Computed values

formula, symmetry, case, theory, result
SrLaGa2(010) slab, P21/m, 10.8 Å film, GGA-PBEsol, surface energy 0.92 J/m2
Ti2Sn3SSe9, Cm, -, r2SCAN+D3(BJ), theoretical band gap 0.00 eV